Computed values

[DFT-r2SCAN] Mo (bcc) sigma-5 (310)[001] symmetric tilt boundary containing Ge, substituted for Mo where the boundary is most open, one solute atom per 0.78 nm² of grain boundary (remark: this method missed its lab check): solute binding energy relative to a substitutional site in bulk Mo, negative if bound = -0.38 eV
[DFT-PBEsol] cobalt at the coincidence-lattice interface of molybdenum (110) with the titanium-terminated (111) face of TiN, area per solute 0.98 nm², supercell with 14:13 surface cells, rotation angle 0.8°, in-plane strains in TiN of 0.2% and -2.7% (remark: not checked against measurements; an idealized interface, with no sites tried inside the TiN): segregation energy at the preferred site with respect to the substitutional position in bulk Mo (negative = exothermic) = -0.36 eV